Computed values

compound  system  functional  remark  length of the shortest hafnium–oxygen bond [Å]  d_max(Hf–O) [Å]
hydroxylated monoclinic HfO2(-111), with 2.3 terminal OH, 2.3 bridging OH and 2.3 H2O per nm²  surface Hf atom (bonded to 7 O; 2.0 Å below the adsorbate-free surface's top heavy atom) beside reacted HCl (split into Cl (on Hf) and H (on O)), coverage 0.76 per nm²  r2SCAN+rVV10  other products may be lower  2.04  2.28